Calculated properties

Compound & Functional & Remark & Al height above the topmost atoms of the clean surface [Å] & Al displacement from the ideal lattice site [Å] & Shortest Al–Ti distance [Å] & Shortest Al–N distance [Å] & Bader charge of the aluminum atom [e] & Largest shift in a host atom's position [Å] \\
\hline
Al in place of one N atom 2.1 Å below the TiN(100) surface & rev-vdW-DF2 & metastable, as a structure with a displaced host atom lies over 1 eV lower & -1.65 & 0.50 & 2.28 & 2.77 & 0.18 & 0.81 \\